MgGeIrO6 (P-31c) | r2SCAN | effective mass of electrons: 1.60 m_0
hexagonal Na$_{2}$Ba$_{2}$BiSb (#187) | r2SCAN+rVV10 | effective mass of electrons: 0.33 m_0
tetragonal calcium zirconate (#140) | r2SCAN | effective mass of electrons: 0.87 m_0
triclinic Li$_{4}$PoO$_{5}$ (#2) | r2SCAN | effective mass of electrons: 0.70 m_0
NaPu2Cl6 (P4_2/mnm) | r2SCAN+rVV10 | effective mass of electrons: 37.00 m_0
monoclinic CuNbO$_{3}$ (#12) | r2SCAN | effective mass of electrons: 3.70 m_0
monoclinic Cs$_{11}$Tl$_{6}$Cl$_{29}$ (#12) | r2SCAN+rVV10 | effective mass of electrons: 0.79 m_0
triclinic ZnInAlTeSe$_{3}$ (#1) | r2SCAN+rVV10 | effective mass of electrons: 0.20 m_0
rhombohedral sodium hexachlorohafnate (#148) | r2SCAN+rVV10 | effective mass of electrons: 5.30 m_0
rhombohedral UAmO$_{4}$ (#166) | r2SCAN+U | effective mass of electrons: 4.30 m_0
LiIr(SO4)2 (C2/m) | r2SCAN | effective mass of electrons: 1.60 m_0
monoclinic Na$_{2}$MgHfO$_{4}$ (#10) | r2SCAN | effective mass of electrons: 1.20 m_0
triclinic manganese mononitride (#2) | r2SCAN | effective mass of electrons: 0.68 m_0
monoclinic Cs$_{2}$NaTlCl$_{4}$ (#10) | r2SCAN+rVV10 | effective mass of electrons: 0.72 m_0
tetragonal ordered AlSb$_{0.5}$As$_{0.5}$ (#115) | r2SCAN+rVV10 | effective mass of electrons: 0.22 m_0
triclinic CaZn$_{2}$(AsO$_{4}$)$_{2}$ (#2) | r2SCAN | effective mass of electrons: 0.43 m_0
monoclinic MnSb$_{2}$N$_{4}$H$_{8}$S$_{4}$ (#15) | r2SCAN+rVV10 | effective mass of electrons: 0.51 m_0
monoclinic CaV(AsO$_{4}$)$_{2}$ (#12) | r2SCAN+U | effective mass of electrons: 7.10 m_0
trigonal Sn$_{2}$VF$_{6}$ (#164) | r2SCAN+U | effective mass of electrons: 0.73 m_0
tetragonal Sr$_{8}$AuSb$_{5}$ (#82) | r2SCAN+rVV10 | effective mass of electrons: 2.70 m_0
rhombohedral TlAg(CO$_{3}$)$_{2}$ (#148) | r2SCAN | effective mass of electrons: 0.81 m_0
orthorhombic silver tungstate (#58) | r2SCAN | effective mass of electrons: 0.88 m_0
orthorhombic zirconium magnesium molybdate (#33) | r2SCAN | effective mass of electrons: 2.00 m_0
trigonal Rb$_{3}$Eu(PO$_{4}$)$_{2}$ (#164) | r2SCAN | effective mass of electrons: 10.00 m_0